{"compound": "amorphous InGaZnO4", "system": "H atom (neighbours In at 1.84 Å (which has 4 O), Zn at 2.13 Å (5 O); nearest O at 2.65 and 2.76 Å) at an O vacancy holding one H (charge -1; as H on metal; the missing O was bonded to 1 In, 2 Ga and 1 Zn; nearest metals Ga at 2.0 Å, Zn at 2.0 Å, Ga at 2.2 Å, In at 2.4 Å and Zn at 3.3 Å)", "method": "r²SCAN", "remark": "such values missed their lab check, which had only other elements; a learned potential made the glass; it may ionize in a larger cell; metals trap two of the electrons, and in HSE06 such forms are almost never as stable as charge +1", "C_Q(²H) [MHz]": 0.047, "quadrupole asymmetry parameter η": 0.13}